Relaxed structures from a DFT study of these cases:
- a Si vacancy with added 4 H near the interface of amorphous SiO2 on amorphous InGaZnO4
- a Si vacancy near the interface of amorphous SiO2 on amorphous InGaZnO4

They can include metastable forms and reference structures, such as a clean host or a free molecule. Learned potentials proposed many of the starting structures, and made any amorphous part.

A periodic cell (Ga20H4In20O150Si34Zn20, charge +1, net moment 1 μB), relaxed in HSE06:
248
Lattice="11 0 0 0 11 0 0 0 26.3236" pbc="T T T"
Si 9.318 10.09 0.07
O 4.743 10.314 0.06
O 7.625 9.97 0.171
O 9.757 0.555 0.419
O 6.713 1.898 0.429
O 1.575 7.483 0.538
Zn 8.845 2.156 0.582
O 4.643 3.758 0.58
Zn 0.441 5.811 0.594
Ga 6.275 0.154 0.725
O 2.157 2.491 0.746
O 2.11 10.425 0.835
In 5.405 5.804 0.923
O 9.537 6.049 1.021
O 6.669 7.457 1.118
O 10.014 9.048 1.131
In 8.638 7.625 1.877
Ga 0.949 8.757 1.898
Zn 3.017 3.874 1.976
In 1.895 1.006 2.215
O 9.088 3.22 2.179
O 1.067 4.74 2.203
O 6.051 10.802 2.496
O 4.341 5.425 2.69
Zn 4.609 9.414 2.732
Ga 10.712 3.617 2.884
O 2.725 8.486 2.86
O 10.984 7.52 3.092
O 0.748 10.278 3.144
O 6.024 2.859 3.229
O 0.479 2.032 3.378
Zn 7.878 2.479 3.431
O 3.501 10.961 3.371
O 3.161 2.558 3.462
O 8.178 8.572 3.666
Ga 5.567 4.532 3.817
Zn 3.681 7.012 3.755
O 7.031 5.635 3.948
Zn 0.819 5.934 3.875
Zn 7.41 10.32 3.871
In 5.031 1.229 4.024
Ga 2.236 9.858 4.177
O 8.559 0.859 4.257
O 5.149 8.246 4.277
O 10.371 4.546 4.516
In 10.638 0.639 4.694
In 9.966 8.186 4.783
O 2.418 6.168 4.945
Zn 6.851 7.427 4.857
Ga 2.561 2.227 5.176
O 6.163 10.933 5.292
O 1.747 0.592 5.443
In 8.429 4.965 5.376
O 4.774 4.615 5.477
O 7.288 3.209 5.666
O 2.661 9.039 5.735
O 10.6 9.845 5.735
O 4.259 1.908 5.94
O 8.606 6.982 5.863
Zn 5.045 9.347 5.983
O 0.186 7.038 6.132
O 10.068 1.905 6.328
O 1.878 3.573 6.29
Zn 10.87 3.686 6.35
Ga 3.154 5.01 6.284
In 7.888 1.28 6.368
Ga 1.889 7.553 6.519
Ga 5.65 3.552 6.765
O 6.24 7.994 6.957
O 9.42 4.805 7.314
In 2.042 10.518 7.275
O 8.229 10.53 7.388
O 2.982 6.4 7.458
Ga 9.996 6.656 7.526
Zn 10.079 9.847 7.61
O 4.272 10.202 7.6
Ga 4.537 1.017 7.665
O 6.142 1.889 7.699
O 6.553 4.925 7.77
O 3.989 3.925 7.898
Ga 7.536 8.91 7.865
O 1.581 8.651 8.193
O 2.79 1.286 8.294
Zn 10.349 1.68 8.322
O 9.206 8.159 8.323
O 0.35 0.036 8.434
Ga 2.379 3.07 8.422
Zn 5.699 6.68 8.369
O 8.474 2.231 8.567
Ga 7.973 4.047 8.615
O 0.547 3.284 8.718
O 0.341 6.188 8.81
In 2.285 6.987 9.398
O 4.35 7.696 9.471
Ga 6.839 1.52 9.562
O 6.876 9.242 9.571
Ga 10.792 4.685 9.688
O 5.082 0.739 9.783
Zn 4.824 4.138 9.77
In 4.777 9.66 9.753
O 6.606 3.358 10.042
O 8.947 4.907 9.959
Zn 0.93 9.651 9.954
O 3.098 3.093 10.239
O 6.343 6.29 10.415
O 3.56 5.613 10.561
O 2.83 10.134 10.724
O 10.238 10.319 10.711
In 3.064 1.15 10.824
In 8.457 9.327 10.876
O 7.716 0.878 11.102
O 1.402 8.017 11.11
Ga 7.956 5.936 11.174
O 0.619 5.013 11.301
Ga 4.798 6.834 11.267
O 9.87 2.641 11.408
Ga 10.458 0.905 11.644
Zn 2.486 4.344 11.567
O 9.02 7.338 11.651
In 7.858 2.904 11.844
O 1.213 1.44 11.882
O 4.73 8.573 12.012
In 0.175 6.899 12.358
O 5.741 2.744 12.568
O 7.6 4.839 12.606
Zn 10.924 3.768 12.662
In 2.68 8.971 12.703
O 7.539 9.424 12.729
O 3.598 1.18 12.918
O 4.554 5.862 13.116
Zn 7.866 0.319 13.175
O 9.905 0.074 13.27
Si 5.059 1.547 13.467
O 2.409 4.321 13.455
O 2.18 6.997 13.484
Ga 5.731 9.262 13.485
O 5.911 0.195 13.572
O 10.34 5.444 13.614
O 10.386 8.425 13.605
Zn 8.445 7.897 13.7
O 1.315 10.237 13.801
In 1.722 1.431 13.943
O 8.254 2.137 13.905
In 5.978 4.548 13.891
Si 3.084 5.714 13.935
Si 10.736 9.916 14.074
O 10.929 2.58 14.188
O 6.561 7.853 14.385
O 4.026 9.329 14.466
O 5.101 2.634 14.688
Si 9.476 2.496 14.915
Si 9.894 5.394 15.152
O 8.9 6.687 15.343
H 6.431 7.668 15.331
O 9.138 3.999 15.478
O 3.486 5.651 15.513
O 10.233 10.033 15.612
O 2.367 1.738 15.795
O 6.568 4.89 15.769
H 7.303 4.307 15.984
O 0.151 5.527 16.124
H 8.34 6.837 16.126
Si 4.072 9.638 16.075
O 9.613 1.52 16.183
O 5.315 10.657 16.252
H 6.628 6.072 16.517
O 7.825 10.71 16.562
Si 9.414 10.981 16.632
O 2.742 10.312 16.684
O 4.439 8.34 16.933
O 4.336 3.665 17.043
Si 3.587 5.079 17.036
O 6.71 7.001 16.975
Si 2.505 0.875 17.126
Si 6.444 0.193 17.261
O 6.261 1.8 17.376
O 2.114 4.903 17.68
Si 0.586 5.409 17.661
Si 5.372 7.368 17.823
O 3.76 1.355 18.047
Si 4.906 2.491 17.971
O 4.459 6.05 17.997
O 1.207 0.993 18.07
O 9.944 10.708 18.122
O 0.478 6.9 18.282
O 10.598 4.428 18.483
O 6.35 10.578 18.747
Si 10.933 0.662 18.982
O 5.844 8.055 19.217
O 10.062 1.983 19.306
O 5.296 3.068 19.427
O 2.523 7.985 19.583
Si 1.061 7.304 19.722
Si 10.343 3.489 19.778
Si 5.82 9.556 19.868
O 4.271 9.826 20.248
O 0.39 10.96 20.347
O 3.111 4.05 20.484
O 0.092 8.352 20.472
O 1.216 5.963 20.595
O 0.661 3.434 20.701
Si 4.685 3.826 20.699
O 9.11 4.04 20.688
Si 3.276 8.707 20.827
O 5.321 5.303 20.892
Si 1.731 4.54 21.13
O 6.636 9.742 21.239
Si 0.592 9.673 21.282
O 4.033 7.566 21.696
O 2.143 9.455 21.7
O 4.936 2.966 22.038
Si 5.018 6.351 22.082
Si 8.804 3.935 22.273
O 7.518 3.008 22.542
O 6.453 6.949 22.464
O 10.779 9.848 22.642
O 1.879 4.7 22.723
O 8.89 8.027 22.828
Si 6.708 10.337 22.761
O 6.041 0.805 22.877
Si 6.091 2.4 23.008
O 10.139 3.411 23.015
O 8.527 5.397 22.962
O 8.291 10.583 23.039
Si 7.858 6.859 23.21
O 4.35 5.518 23.327
Si 9.408 9.478 23.365
O 6.071 9.349 23.845
Si 2.902 5.038 23.91
O 5.767 2.858 24.533
Si 10.55 3.454 24.583
O 2.37 6.333 24.743
O 2.95 3.681 24.809
O 7.61 6.902 24.822
O 0.71 2.367 24.854
O 9.682 9.457 24.949
O 2.951 0.909 25.137
O 2.829 9.078 25.092
O 10.876 4.944 25.18
O 9.115 3.196 25.332
Si 2.222 2.358 25.448
In 6.206 8.435 25.624
In 8.699 5.274 25.673
Si 2.763 7.568 25.717
Si 3.145 10.469 25.907
Si 5.94 3.208 26.099
O 4.319 7.276 26.186
O 6.864 4.55 26.317

A periodic cell (Ga20H4In20O150Si34Zn20), relaxed in HSE06:
248
Lattice="11 0 0 0 11 0 0 0 26.3236" pbc="T T T"
O 4.761 10.325 0.001
Si 9.303 10.079 0.077
O 7.612 9.967 0.158
O 9.743 0.552 0.385
O 6.715 1.901 0.422
O 1.548 7.5 0.518
Zn 8.845 2.158 0.591
O 4.641 3.76 0.565
Zn 0.423 5.813 0.595
Ga 6.274 0.159 0.716
O 2.165 2.507 0.722
O 2.141 10.459 0.811
In 5.385 5.804 0.91
O 9.515 6.061 0.985
O 6.63 7.466 1.112
O 9.984 9.051 1.156
In 8.602 7.613 1.865
Ga 0.936 8.725 1.916
Zn 2.995 3.88 1.981
In 1.914 1.01 2.198
O 9.057 3.229 2.179
O 1.05 4.74 2.189
O 6.051 10.778 2.475
O 4.327 5.412 2.675
Zn 4.622 9.387 2.741
O 2.727 8.47 2.842
Ga 10.696 3.61 2.865
O 10.981 7.488 3.079
O 0.752 10.254 3.119
O 5.998 2.841 3.193
O 0.441 2.002 3.3
O 3.127 2.535 3.438
O 3.515 10.942 3.35
Zn 7.861 2.496 3.465
O 8.164 8.554 3.651
Ga 5.56 4.514 3.798
Zn 3.67 6.997 3.755
O 7.024 5.616 3.929
Zn 0.807 5.911 3.909
Zn 7.415 10.307 3.857
In 5.04 1.204 4.017
O 8.556 0.847 4.239
Ga 2.243 9.856 4.161
O 5.146 8.215 4.276
O 10.369 4.523 4.5
In 10.641 0.629 4.652
In 9.961 8.179 4.758
O 2.428 6.139 4.938
Zn 6.848 7.4 4.867
Ga 2.566 2.205 5.172
O 6.167 10.892 5.266
O 1.741 0.564 5.394
In 8.425 4.943 5.371
O 4.772 4.583 5.459
O 7.303 3.176 5.595
O 2.636 9.02 5.713
O 10.542 9.851 5.712
O 8.614 6.956 5.822
O 4.261 1.881 5.904
Zn 5.064 9.32 5.981
O 0.201 7.033 6.083
O 1.881 3.566 6.248
O 10.111 1.871 6.302
Zn 10.886 3.66 6.344
Ga 3.16 4.984 6.286
In 7.938 1.269 6.361
Ga 1.898 7.536 6.525
Ga 5.655 3.535 6.748
O 6.25 7.96 6.956
O 9.457 4.796 7.284
In 2.013 10.496 7.255
O 3 6.383 7.45
Ga 10.01 6.647 7.477
O 8.178 10.532 7.453
Ga 4.517 0.98 7.649
O 6.139 1.85 7.611
Zn 10.044 9.843 7.593
O 4.258 10.16 7.568
O 6.598 4.921 7.687
O 4.006 3.903 7.898
Ga 7.534 8.87 7.896
O 2.756 1.271 8.178
O 1.603 8.631 8.183
Zn 10.368 1.663 8.341
O 9.224 8.14 8.251
O 8.495 2.235 8.445
Zn 5.713 6.637 8.387
O 0.324 10.993 8.437
Ga 2.408 3.032 8.451
Ga 7.974 4.036 8.605
O 0.57 3.271 8.699
O 0.372 6.19 8.748
Ga 6.824 1.486 9.412
In 2.304 6.971 9.403
O 4.368 7.649 9.488
Ga 10.796 4.702 9.609
O 6.854 9.127 9.6
O 5.037 0.722 9.68
In 4.758 9.629 9.724
Zn 4.849 4.098 9.83
O 6.642 3.311 9.93
O 8.966 4.894 9.926
Zn 0.934 9.64 9.972
O 3.132 3.034 10.242
O 6.315 6.147 10.441
O 3.537 5.579 10.583
O 2.849 10.132 10.729
O 7.672 0.715 10.848
O 10.317 10.319 10.84
In 8.362 9.651 10.918
In 3.159 1.129 10.979
O 1.395 7.984 11.092
Ga 7.955 5.844 11.218
O 0.582 4.974 11.252
Ga 4.806 6.774 11.308
O 9.796 2.463 11.403
Zn 2.406 4.308 11.519
O 8.977 7.268 11.714
Ga 10.611 0.856 11.846
In 7.779 2.665 11.811
O 1.303 1.572 11.972
O 4.731 8.523 12.04
O 5.758 2.553 12.349
In 0.101 6.907 12.319
Zn 10.696 3.752 12.529
O 7.637 4.644 12.582
In 2.676 8.907 12.73
O 7.567 9.462 12.798
O 3.647 1.178 13.047
O 4.605 5.743 13.122
O 9.928 0.008 13.402
O 2.499 4.174 13.447
O 2.22 6.862 13.397
Si 5.151 1.599 13.533
Ga 5.718 9.275 13.508
O 10.47 5.375 13.603
O 5.949 0.186 13.665
Zn 7.926 0.186 13.679
Zn 8.419 7.843 13.677
O 10.373 8.34 13.703
O 1.34 10.104 13.757
In 5.983 4.298 13.867
Si 3.135 5.628 13.912
In 1.964 2.056 13.989
O 8.266 2.08 13.985
O 10.914 2.587 14.087
Si 10.81 9.827 14.144
O 6.542 7.899 14.42
O 4.026 9.318 14.49
O 5.14 2.61 14.767
Si 9.537 2.475 14.929
Si 9.907 5.373 15.103
O 8.715 6.48 15.186
H 7.854 5.973 15.383
H 6.423 7.777 15.381
O 9.238 3.959 15.515
O 3.431 5.611 15.509
O 6.677 5.085 15.646
O 10.312 9.963 15.701
O 2.148 2.096 15.967
O 0.088 5.699 16.131
Si 4.005 9.748 16.061
O 9.751 1.488 16.182
H 7 4.345 16.167
O 5.351 10.614 16.303
O 2.709 10.594 16.495
O 7.874 10.776 16.52
H 6.464 6.313 16.588
Si 9.488 10.967 16.652
Si 3.519 5.095 17.046
O 6.425 7.22 16.989
Si 2.452 1.07 17.137
O 4.449 3.796 17.121
O 4.115 8.502 17.068
Si 6.485 0.207 17.262
O 6.294 1.813 17.405
O 2.031 4.829 17.632
Si 0.554 5.483 17.643
Si 5.099 7.508 17.866
O 3.76 1.46 18.03
Si 4.951 2.542 17.98
O 4.235 6.16 18.034
O 1.238 1.007 18.197
O 9.939 10.747 18.177
O 0.593 6.968 18.289
O 10.525 4.554 18.487
O 6.418 10.588 18.754
Si 10.911 0.72 19.035
O 10.047 2.065 19.293
O 5.648 8.131 19.27
O 5.35 3.079 19.459
O 2.584 8.14 19.615
Si 1.159 7.381 19.726
Si 10.301 3.579 19.757
Si 5.813 9.63 19.893
O 0.294 0.03 20.434
O 4.302 10 20.363
O 3.095 3.959 20.466
O 0.153 8.39 20.49
O 1.376 6.037 20.58
O 0.618 3.543 20.677
Si 4.678 3.838 20.697
O 9.072 4.098 20.695
O 5.21 5.361 20.865
Si 3.307 8.847 20.885
Si 1.758 4.57 21.102
O 6.689 9.756 21.236
Si 0.587 9.723 21.317
O 4.039 7.678 21.748
O 2.147 9.576 21.736
O 4.955 3.014 22.054
Si 4.984 6.41 22.071
Si 8.801 3.952 22.282
O 6.458 6.939 22.415
O 7.531 3.006 22.549
O 1.893 4.713 22.699
O 10.783 9.826 22.689
O 8.877 8.025 22.828
Si 6.721 10.346 22.761
O 6.048 0.814 22.863
Si 6.098 2.409 23.009
O 10.142 3.425 23.007
O 8.514 5.398 23.008
O 8.298 10.587 23.078
Si 7.833 6.868 23.211
O 4.34 5.576 23.327
Si 9.402 9.463 23.39
O 6.067 9.344 23.819
Si 2.895 5.07 23.898
O 5.773 2.858 24.532
Si 10.554 3.459 24.577
O 2.341 6.36 24.721
O 0.724 2.378 24.83
O 2.953 3.713 24.793
O 7.563 6.915 24.817
O 9.672 9.41 24.972
O 2.969 0.935 25.103
O 2.822 9.097 25.072
O 10.875 4.95 25.169
O 9.124 3.192 25.329
Si 2.235 2.38 25.429
In 8.687 5.277 25.638
In 6.169 8.455 25.62
Si 2.74 7.589 25.702
Si 3.156 10.493 25.877
Si 5.943 3.212 26.098
O 4.292 7.282 26.173
O 6.862 4.556 26.308

A periodic cell (Ga20H4In20O150Si34Zn20), relaxed in HSE06:
248
Lattice="11 0 0 0 11 0 0 0 26.3236" pbc="T T T"
O 6.869 4.567 0.001
O 4.758 10.335 0.009
Si 9.304 10.091 0.081
O 7.613 9.979 0.163
O 9.742 0.566 0.384
O 6.707 1.91 0.401
O 1.557 7.504 0.525
Zn 8.84 2.17 0.588
O 4.639 3.776 0.552
Zn 0.431 5.819 0.6
Ga 6.271 0.171 0.718
O 2.166 2.511 0.725
O 2.138 10.463 0.818
In 5.392 5.814 0.922
O 9.526 6.068 0.997
O 6.647 7.471 1.114
O 9.99 9.064 1.158
In 8.618 7.623 1.877
Ga 0.943 8.735 1.923
Zn 2.998 3.887 1.984
In 1.917 1.018 2.206
O 9.059 3.232 2.18
O 1.053 4.743 2.191
O 6.056 10.789 2.479
O 4.329 5.416 2.679
O 2.731 8.478 2.849
Zn 4.628 9.397 2.753
Ga 10.697 3.614 2.869
O 10.98 7.5 3.086
O 0.759 10.264 3.128
O 6.001 2.844 3.19
O 0.444 2.009 3.307
O 3.132 2.543 3.446
O 3.52 10.951 3.358
Zn 7.866 2.502 3.474
O 8.169 8.563 3.658
Ga 5.563 4.516 3.801
Zn 3.674 7.004 3.761
O 7.025 5.62 3.931
Zn 0.805 5.918 3.909
Zn 7.421 10.315 3.86
In 5.048 1.212 4.026
O 8.562 0.852 4.245
Ga 2.248 9.864 4.171
O 5.151 8.22 4.282
O 10.37 4.531 4.501
In 10.646 0.633 4.661
In 9.961 8.183 4.774
O 2.428 6.141 4.936
Zn 6.853 7.406 4.871
Ga 2.577 2.211 5.182
O 6.173 10.897 5.271
O 1.751 0.571 5.407
In 8.422 4.948 5.38
O 4.775 4.583 5.462
O 7.306 3.174 5.592
O 2.644 9.024 5.719
O 10.551 9.854 5.721
O 8.611 6.961 5.826
O 4.271 1.885 5.919
Zn 5.072 9.327 5.994
O 0.2 7.029 6.095
O 10.111 1.886 6.3
O 1.888 3.568 6.261
Zn 10.89 3.674 6.344
Ga 3.165 4.991 6.286
In 7.937 1.269 6.369
Ga 1.896 7.542 6.528
Ga 5.66 3.532 6.753
O 6.258 7.972 6.966
O 9.457 4.796 7.284
In 2.039 10.503 7.265
O 2.999 6.388 7.449
Ga 10.017 6.641 7.498
O 8.191 10.534 7.456
O 6.158 1.855 7.632
Zn 10.057 9.847 7.607
O 4.265 10.17 7.58
Ga 4.541 0.986 7.673
O 6.606 4.92 7.683
O 4.014 3.908 7.899
Ga 7.543 8.878 7.91
O 2.78 1.279 8.218
O 1.597 8.634 8.184
Zn 10.384 1.674 8.321
O 9.231 8.141 8.259
O 0.345 0.009 8.427
Zn 5.719 6.645 8.385
O 8.51 2.231 8.47
Ga 2.41 3.047 8.451
Ga 7.982 4.037 8.61
O 0.573 3.277 8.707
O 0.372 6.178 8.765
In 2.299 6.97 9.403
Ga 6.865 1.473 9.456
O 4.359 7.667 9.474
Ga 10.8 4.691 9.65
O 6.867 9.137 9.615
O 5.072 0.718 9.698
Zn 4.858 4.101 9.819
In 4.775 9.632 9.758
O 6.656 3.316 9.932
O 8.964 4.926 9.923
Zn 0.932 9.641 9.959
O 3.128 3.056 10.246
O 6.317 6.181 10.413
O 3.546 5.588 10.554
O 2.842 10.141 10.737
O 10.278 10.299 10.768
O 7.726 0.72 10.918
In 3.152 1.145 10.936
In 8.378 9.528 10.972
O 1.392 8.005 11.096
Ga 7.951 5.884 11.204
O 0.609 4.991 11.27
Ga 4.802 6.801 11.284
O 9.817 2.559 11.399
Zn 2.458 4.322 11.558
Ga 10.512 0.877 11.705
O 8.963 7.322 11.697
In 7.793 2.725 11.818
O 1.25 1.465 11.903
O 4.737 8.572 12
O 5.727 2.556 12.299
In 0.119 6.906 12.333
Zn 10.837 3.754 12.607
O 7.578 4.697 12.565
In 2.672 8.964 12.706
O 7.589 9.442 12.871
O 3.625 1.171 13.012
O 4.577 5.817 13.069
O 9.914 0.047 13.32
O 2.456 4.294 13.45
O 2.207 6.982 13.435
Si 5.125 1.609 13.498
Ga 5.719 9.268 13.495
O 5.922 0.191 13.626
Zn 7.896 0.239 13.569
O 10.397 5.406 13.592
O 10.416 8.398 13.653
In 5.891 4.322 13.766
Zn 8.411 7.787 13.76
O 1.331 10.251 13.814
Si 3.111 5.708 13.895
In 1.769 1.499 13.978
O 8.257 2.107 13.956
O 10.921 2.553 14.122
Si 10.766 9.888 14.109
O 6.433 7.771 14.307
O 4.002 9.344 14.478
O 5.182 2.625 14.728
Si 9.514 2.506 14.921
Si 9.841 5.442 15.111
O 8.681 6.53 15.259
H 6.368 7.663 15.273
O 9.205 3.987 15.493
O 3.51 5.697 15.477
H 7.464 5.705 15.463
O 6.66 5.07 15.601
O 10.259 10.018 15.656
O 2.163 1.936 15.884
H 7.006 4.315 16.09
O 0.095 5.666 16.105
Si 4.006 9.715 16.065
O 9.683 1.522 16.189
O 5.32 10.628 16.296
O 7.843 10.764 16.544
O 2.697 10.49 16.584
Si 9.445 10.997 16.645
O 6.575 7.575 16.942
Si 3.612 5.15 16.996
O 4.185 8.443 17.031
Si 2.448 1.008 17.136
O 4.425 3.772 17.05
H 7.428 7.219 17.192
Si 6.454 0.207 17.264
O 6.275 1.814 17.399
O 2.125 4.98 17.622
Si 0.592 5.498 17.608
Si 4.925 2.548 17.948
Si 5.23 7.543 17.855
O 3.744 1.456 18.017
O 4.496 6.122 17.958
O 1.227 1.012 18.189
O 9.933 10.749 18.156
O 0.528 6.976 18.28
O 10.619 4.515 18.466
O 6.375 10.587 18.756
Si 10.902 0.716 19.024
O 10.042 2.059 19.294
O 5.697 8.11 19.31
O 5.319 3.11 19.419
O 2.557 8.086 19.606
Si 10.342 3.569 19.747
Si 1.107 7.369 19.719
Si 5.803 9.63 19.91
O 4.275 9.958 20.34
O 0.289 0.023 20.42
O 3.104 4.035 20.464
O 0.118 8.394 20.48
O 1.288 6.024 20.582
O 0.647 3.503 20.686
Si 4.683 3.86 20.68
O 9.113 4.121 20.672
O 5.26 5.364 20.87
Si 3.282 8.806 20.869
Si 1.744 4.58 21.109
Si 0.572 9.719 21.309
O 6.669 9.79 21.252
O 4.02 7.649 21.74
O 2.13 9.547 21.719
O 4.956 3.011 22.023
Si 4.992 6.406 22.075
Si 8.811 3.973 22.256
O 6.447 6.97 22.435
O 7.534 3.03 22.506
O 1.886 4.732 22.703
O 10.779 9.839 22.686
O 8.87 8.046 22.826
Si 6.719 10.372 22.78
O 6.053 0.841 22.884
Si 6.106 2.438 22.993
O 10.14 3.443 23.002
O 8.514 5.42 22.97
O 8.299 10.608 23.083
Si 7.836 6.881 23.208
O 4.344 5.562 23.322
Si 9.4 9.48 23.394
O 6.068 9.368 23.837
Si 2.897 5.071 23.9
O 5.789 2.912 24.511
Si 10.549 3.473 24.573
O 2.356 6.361 24.732
O 0.715 2.389 24.833
O 2.95 3.708 24.787
O 7.577 6.917 24.816
O 9.672 9.422 24.974
O 2.959 0.937 25.105
O 2.824 9.101 25.078
O 10.872 4.962 25.17
O 9.117 3.206 25.323
Si 2.228 2.382 25.431
In 6.18 8.462 25.629
In 8.691 5.289 25.654
Si 2.749 7.593 25.711
Si 3.154 10.498 25.883
Si 5.944 3.231 26.088
O 4.302 7.293 26.181

A periodic cell (Ga20H4In20O150Si34Zn20, charge +3, net moment 1 μB), relaxed in HSE06:
248
Lattice="11 0 0 0 11 0 0 0 26.3236" pbc="T T T"
Si 9.36 10.102 0.036
O 7.667 10.009 0.153
O 9.852 0.541 0.44
O 6.763 1.928 0.45
Zn 8.928 2.13 0.428
Zn 0.465 5.828 0.527
O 1.581 7.51 0.517
O 4.674 3.768 0.551
Ga 6.287 0.174 0.669
O 2.108 2.519 0.669
O 2.156 10.437 0.798
In 5.416 5.828 0.888
O 9.564 6.041 0.99
O 6.673 7.482 1.076
O 10.038 9.028 1.075
In 8.641 7.621 1.811
Zn 3.017 3.896 1.873
Ga 0.91 8.758 1.867
O 9.191 3.213 2.022
In 1.879 1.021 2.121
O 1.095 4.784 2.167
O 5.983 10.834 2.437
O 4.303 5.465 2.647
Zn 4.541 9.436 2.685
Ga 10.748 3.655 2.82
O 2.655 8.504 2.859
Zn 7.848 2.505 3.107
O 10.937 7.559 3.088
O 0.678 10.312 3.11
O 6.025 2.91 3.23
O 3.159 2.544 3.308
O 0.572 2.112 3.448
O 3.443 10.966 3.353
O 8.122 8.595 3.574
Zn 3.629 7.029 3.725
Zn 7.396 10.359 3.744
Ga 5.505 4.57 3.786
Zn 0.793 5.977 3.82
In 4.969 1.276 3.918
O 6.972 5.667 3.871
O 8.493 0.961 4.08
Ga 2.173 9.894 4.156
O 5.094 8.288 4.253
O 10.319 4.59 4.423
In 10.548 0.655 4.586
Zn 6.824 7.47 4.744
In 9.89 8.238 4.746
Ga 2.326 2.216 4.951
O 2.357 6.213 4.961
O 6.188 0.009 5.22
In 8.389 4.981 5.26
O 1.588 0.544 5.427
O 4.7 4.617 5.445
O 4.022 1.857 5.74
O 2.527 9.086 5.734
O 9.964 10.01 5.708
O 7.242 3.308 5.775
O 8.554 6.981 5.791
Zn 5.085 9.421 5.92
O 1.745 3.591 6.08
O 0.143 7.19 6.129
In 7.823 1.285 6.182
O 9.982 1.904 6.246
Zn 10.787 3.694 6.236
Ga 3.05 4.941 6.243
Ga 1.897 7.54 6.481
Ga 5.594 3.634 6.768
O 6.178 8.07 6.931
O 9.368 4.84 7.242
Ga 4.366 1.01 7.338
In 1.936 10.511 7.294
O 3.112 6.439 7.408
Ga 9.908 6.71 7.439
O 5.952 1.867 7.496
Zn 9.812 9.98 7.623
O 4.246 10.198 7.553
O 3.846 3.917 7.843
O 6.367 5.015 7.811
O 7.768 10.744 7.794
Zn 5.205 6.69 7.944
Ga 7.389 8.878 8.041
O 9.126 8.231 8.224
O 1.601 8.645 8.232
O 2.773 1.237 8.307
Zn 10.33 1.728 8.25
O 0.208 0.001 8.442
O 8.447 2.246 8.424
Ga 2.377 3.014 8.54
Ga 7.878 4.059 8.456
O 0.547 3.279 8.72
O 0.3 6.202 8.726
Ga 6.888 1.189 9.029
In 2.228 6.976 9.394
O 4.357 7.625 9.51
Ga 10.714 4.718 9.588
O 6.527 3.146 9.737
In 4.742 9.611 9.74
Zn 4.873 4.193 9.839
O 6.817 8.915 9.794
O 5.248 0.593 9.944
O 8.864 4.806 9.855
Zn 0.823 9.578 9.95
O 3.13 3.052 10.305
O 3.378 5.619 10.59
O 7.595 0.505 10.748
O 2.817 10.106 10.746
O 6.182 5.783 10.831
In 3.146 1.103 10.918
O 10.197 10.174 10.907
O 1.317 7.966 11.117
In 8.377 9.179 11.126
Ga 7.948 5.748 11.229
In 7.721 2.631 11.313
O 0.368 4.92 11.322
Ga 4.734 6.782 11.272
O 9.713 2.256 11.383
Zn 2.245 4.326 11.498
O 8.996 7.196 11.542
Ga 10.58 0.728 11.851
O 1.27 1.437 12.001
O 4.699 8.504 12.112
In 0.02 6.902 12.37
Zn 10.219 3.84 12.541
O 8.197 4.351 12.463
O 6.064 2.619 12.57
In 2.608 8.888 12.688
O 3.688 1.401 12.982
O 4.392 5.967 13.126
O 7.476 9.219 13.093
O 2.41 4.224 13.439
O 9.84 0.021 13.467
Si 5.195 1.594 13.462
O 2.011 6.9 13.495
O 5.953 0.174 13.579
Ga 5.648 9.242 13.598
H 5.263 5.868 13.676
O 10.195 8.364 13.719
O 1.26 10.045 13.742
O 10.249 5.541 13.759
Zn 7.899 0.136 13.853
In 1.849 2.148 13.906
Si 2.969 5.676 13.946
O 10.813 2.745 14.112
In 7.024 3.788 14.168
Si 10.743 9.815 14.172
O 8.203 2.048 14.35
Zn 8.38 7.943 14.349
O 6.484 5.696 14.378
O 4.015 9.375 14.509
O 5.3 2.515 14.838
Si 9.575 2.51 15.106
Si 9.968 5.387 15.306
H 6.364 6.091 15.264
O 6.684 8.348 15.343
H 4.618 2.758 15.486
O 3.401 5.631 15.504
O 9.068 4.028 15.581
O 10.29 9.954 15.737
O 2.367 2.143 15.841
O 9.005 6.648 15.771
O 0.316 5.342 16.148
Si 4.027 9.846 16.076
O 9.952 1.524 16.3
O 6.407 7.344 16.347
O 5.357 10.751 16.299
H 8.391 6.607 16.514
O 2.714 10.651 16.509
O 7.933 10.912 16.479
Si 9.553 0.001 16.715
O 4.564 3.783 16.979
Si 3.677 5.142 17.018
O 4.164 8.578 17.049
Si 2.483 1.155 17.098
Si 6.535 0.293 17.253
O 6.34 1.894 17.404
Si 5.304 7.612 17.605
Si 0.724 5.373 17.707
O 2.276 4.913 17.782
O 4.645 6.166 17.816
O 3.774 1.552 18.016
Si 5 2.594 18.01
O 1.21 1.155 18.076
O 0.578 6.895 18.235
O 10.001 10.726 18.22
O 10.694 4.418 18.494
O 6.518 10.675 18.73
O 6.05 8.149 18.936
Si 10.986 0.741 19.037
O 10.057 2.018 19.366
O 5.36 3.168 19.451
O 2.625 7.941 19.557
Si 1.134 7.328 19.689
Si 10.383 3.524 19.812
Si 5.959 9.575 19.77
O 4.391 9.782 20.097
O 0.517 0.047 20.371
O 0.198 8.432 20.39
O 3.156 4.114 20.489
O 1.218 5.985 20.571
O 0.714 3.45 20.71
Si 4.721 3.884 20.741
O 9.142 4.135 20.663
Si 3.382 8.72 20.765
O 5.378 5.348 20.913
Si 1.763 4.58 21.131
O 6.721 9.698 21.172
Si 0.707 9.719 21.254
O 2.27 9.507 21.622
O 4.135 7.621 21.678
O 4.952 2.991 22.054
Si 5.082 6.394 22.105
Si 8.826 3.989 22.246
O 7.538 3.064 22.497
O 6.516 6.984 22.482
O 10.897 9.836 22.621
O 1.909 4.758 22.716
Si 6.807 10.35 22.682
O 6.127 0.816 22.757
O 8.972 8.048 22.795
O 10.177 3.445 22.937
O 8.395 10.61 22.922
Si 6.139 2.403 22.976
O 8.57 5.428 22.985
Si 7.929 6.906 23.213
O 4.386 5.568 23.337
Si 9.496 9.505 23.31
O 6.186 9.393 23.8
Si 2.936 5.068 23.905
O 5.826 2.799 24.522
Si 10.582 3.473 24.502
O 0.733 2.373 24.751
O 2.988 3.692 24.77
O 2.387 6.339 24.755
O 7.686 6.962 24.825
O 9.72 9.517 24.901
O 2.837 9.093 25.047
O 2.969 0.925 25.087
O 10.901 4.944 25.14
O 9.129 3.203 25.22
Si 2.23 2.37 25.375
In 8.728 5.277 25.63
In 6.234 8.466 25.579
Si 2.775 7.595 25.701
Si 3.169 10.485 25.848
Si 5.977 3.219 26.074
O 4.333 7.316 26.169
O 6.882 4.574 26.27
O 4.777 10.331 26.295
